DFT results

isolated Pd adatom on an unsupported GaS monolayer / rev-vdW-DF2 (remark: such values missed their lab check) / transition level above valence band (+1/0) 0.02 eV / transition level below conduction band (+1/0) 2.41 eV / transition level relative to the vacuum level (+1/0) -6.42 eV